HCN on the Al-terminated (10-11) surface of Ni2Al3 / detailed balance with unit sticking on optB88-vdW//rev-vdW-DF2 (remark: the same calculation in rev-vdW-DF2 missed its lab check on binding energies) / log10 of the desorption rate constant in s⁻¹ (200 °C) -9.4 / log10 of the desorption rate constant in s⁻¹ (300 °C) -4.7 / log10 of the desorption rate constant in s⁻¹ (400 °C) -1.5
Ni(iPr-dad)2 adsorbed on Al-terminated NiAl(100), iPr-dad: 1,4-diisopropyl-1,4-diazabutadiene / detailed balance with unit sticking on optB88-vdW//rev-vdW-DF2 (remark: the same calculation in rev-vdW-DF2 missed its lab check on binding energies) / log10 of the desorption rate constant in s⁻¹ (200 °C) -10.6 / log10 of the desorption rate constant in s⁻¹ (300 °C) -5.2 / log10 of the desorption rate constant in s⁻¹ (400 °C) -1.4
Al(CH3)Cl2 adsorbed on Al/Cu-terminated θ-CuAl2(101) / detailed balance with unit sticking on optB88-vdW//rev-vdW-DF2 (remark: the same calculation in rev-vdW-DF2 missed its lab check on binding energies) / log10 of the desorption rate constant in s⁻¹ (200 °C) 2.3 / log10 of the desorption rate constant in s⁻¹ (300 °C) 4.8 / log10 of the desorption rate constant in s⁻¹ (400 °C) 6.5
cyclo[C(CH3)CH2CH2CH2CH](ads) on Ir(100) / detailed balance with unit sticking on optB88-vdW//rev-vdW-DF2 (remark: the same calculation in rev-vdW-DF2 missed its lab check on binding energies) / log10 of the desorption rate constant in s⁻¹ (200 °C) -0.5 / log10 of the desorption rate constant in s⁻¹ (300 °C) 2.8 / log10 of the desorption rate constant in s⁻¹ (400 °C) 5.1
CH2CCHCHCHCCH_ads on rhodium (100) / detailed balance with unit sticking on optB88-vdW//rev-vdW-DF2 (remark: the same calculation in rev-vdW-DF2 missed its lab check on binding energies) / log10 of the desorption rate constant in s⁻¹ (200 °C) -44.7 / log10 of the desorption rate constant in s⁻¹ (300 °C) -33.1 / log10 of the desorption rate constant in s⁻¹ (400 °C) -25.0
N2(ads) on RuAl(110) with Al/Ru termination / detailed balance with unit sticking on r2SCAN+rVV10//rev-vdW-DF2 (remark: the same calculation in rev-vdW-DF2 missed its lab check on binding energies; the slab's lower magnetic state isn't used) / log10 of the desorption rate constant in s⁻¹ (200 °C) 5.3 / log10 of the desorption rate constant in s⁻¹ (300 °C) 7.0 / log10 of the desorption rate constant in s⁻¹ (400 °C) 8.1